Calculated properties

According to r2SCAN+U, Co3FrO6 (C2/m) has a hole band mass in a direction inclined at 4° to [100] of 2.2 m₀, a m_h* (∥ b) of 2.4 m₀ and a hole effective mass at 4° from the normal to the ab plane of 11 m₀. At the r2SCAN+rVV10 level, SnAl2Se4 (Cccm) shows a m*_h,∥c of 0.32 m₀, a m_h* (∥ b) of 0.56 m₀ and a hole effective mass along the a axis of 2.7 m₀. According to r²SCAN, AgLi2P2O7 (C2/c) has a m_h* (∥ b) of 19 m₀, a hole band mass in a direction inclined at 20° to [100] of 19 m₀ and a hole effective mass at 20° from the normal to the ab plane of 25 m₀. At the r²SCAN level, GaLi3F6 (Pna2_1) shows a m_h* (∥ b) of 5.8 m₀, a hole effective mass along the a axis of 20 m₀ and a m*_h,∥c of 21 m₀. At the r²SCAN level, Li5Ca9(BO3)7F2 (P1) shows a hole effective mass m_h* at 13° from [010] of 2.1 m₀, a hole effective mass at 13° from the normal to the ab plane of 2.3 m₀ and a hole effective mass at 3° from the normal to the bc plane of 8.2 m₀. At the r2SCAN+rVV10 level, C5H15Cl2NPW (P-1) shows a hole band mass in a direction inclined at 4° to [100] of 3.5 m₀ and a hole effective mass m_h* at 9° from [010] of 20 m₀. At the r²SCAN level, Na5CuO4H2 (Pnma) shows a m_h* (∥ b) of 13 m₀. According to r2SCAN+rVV10, C6H4BCl3N2Se (C2/m) has a m_h* (∥ b) of 1.1 m₀, a hole effective mass at 10° from the normal to the ab plane of 15 m₀ and a hole band mass in a direction inclined at 10° to [100] of 25 m₀. At the r2SCAN+U level, Fe2TiO5 (Cmc21) shows a m_h* (∥ b) of 2.2 m₀, a hole effective mass along the a axis of 3.3 m₀ and a m*_h,∥c of 5.5 m₀. According to r²SCAN, β-BiAgSe2 has a hole effective mass m_h* in the (001) plane of 0.27 m₀ and a m*_h,∥c of 0.30 m₀. At the r²SCAN level, Zr4O5N2 (P1) shows a hole mass along an axis tilted 17° from [01−1] of 1.3 m₀, a hole effective mass at 15° from the normal to the bc plane of 1.9 m₀ and a hole mass along an axis tilted 20° from [011] of 3.9 m₀. According to r²SCAN, Mg2SrRb3F9 (P-3m1) has a hole effective mass m_h* in the (001) plane of 5.9 m₀ and a m*_h,∥c of 8.6 m₀. At the r2SCAN+rVV10 level, UCaNa2Se4 (P2/m) shows a m_h* (∥ b) of 0.74 m₀ and a hole effective mass along the a axis of 7.5 m₀. At the r2SCAN+U level, CuNi2Ti3P6O24 (P1) shows a m_h* along [1−11] of 41 m₀. According to r²SCAN, NaHgPO4 (Cmcm) has a m*_h,∥c of 1.9 m₀, a m_h* (∥ b) of 3.2 m₀ and a hole effective mass along the a axis of 3.4 m₀. According to r2SCAN+rVV10, InKBr4 (Pnna) has a hole effective mass along the a axis of 4.6 m₀, a m_h* (∥ b) of 7.1 m₀ and a m*_h,∥c of 9.0 m₀. According to r2SCAN+U, Sn2Fe10NiBa2O22 (P-3m1) has a hole effective mass m_h* in the (001) plane of 1.9 m₀. At the r2SCAN+rVV10 level, MoH5C9O3F3 (P1) shows a hole mass 2° off the c-axis of 20 m₀ and a hole band mass in a direction inclined at 10° to [100] of 46 m₀. At the r²SCAN level, HgMgS2 (R-3m) shows a hole effective mass m_h* in the (001) plane of 1.3 m₀ and a m*_h,∥c of 1.0 m₀. According to r2SCAN+rVV10, NbOF3 (Cmcm) has a m*_h,∥c of 0.57 m₀ and a m_h* (∥ b) of 2.8 m₀. At the r2SCAN+U level, MoCa2O4 (Pbca) shows a m_h* (∥ b) of 2.3 m₀ and a hole effective mass along the a axis of 2.4 m₀. According to r2SCAN+rVV10, C10H16O4S2 (P-1) has a hole band mass in a direction inclined at 13° to [100] of 1.8 m₀, a hole effective mass m_h* at 15° from [010] of 6.0 m₀ and a hole effective mass at 15° from the normal to the ab plane of 17 m₀. According to r²SCAN, thortveitite-type Mg2As2O7 has a hole band mass in a direction inclined at 38° to [100] of 1.2 m₀, a m_h* (∥ b) of 4.1 m₀ and a hole effective mass at 38° from the normal to the ab plane of 4.2 m₀. According to r²SCAN, Pt2MgCuO6 (Cmmm) has a m_h* (∥ b) of 1.6 m₀, a hole effective mass along the a axis of 3.2 m₀ and a m*_h,∥c of 3.9 m₀. According to r2SCAN+rVV10, Cs5TcO4F2 (Amm2) has a hole effective mass along the a axis of 9.4 m₀. According to r2SCAN+rVV10, Ga2Mg2Te5 (P-3m1) has a hole effective mass m_h* in the (001) plane of 0.82 m₀. At the r2SCAN+rVV10 level, Rb6O2Se (P31m) shows a hole effective mass m_h* in the (001) plane of 18 m₀ and a m*_h,∥c of 19 m₀. According to r2SCAN+rVV10, C14H12ClNO3 (P-1) has a hole mass along an axis tilted 2° from [1−11] of 2.9 m₀ and a hole band mass in a direction inclined at 23° to [100] of 28 m₀. At the r2SCAN+rVV10 level, BeGdRbSe3 (Cmcm) shows a hole effective mass along the a axis of 0.28 m₀, a m_h* (∥ b) of 3.9 m₀ and a m*_h,∥c of 8.0 m₀. According to r2SCAN+rVV10, Re2SrO8 (P-3m1) has a hole effective mass m_h* in the (001) plane of 26 m₀ and a m*_h,∥c of 2.7 m₀. According to r2SCAN+rVV10, YTlRb2Cl6 (P2_1/c) has a hole mass along an axis tilted 14° from [10−1] of 2.0 m₀, a hole mass along an axis tilted 20° from [101] of 2.3 m₀ and a m_h* (∥ b) of 2.4 m₀. At the r2SCAN+U level, IrNiNaF6 (P-31c) shows a hole effective mass m_h* in the (001) plane of 32 m₀.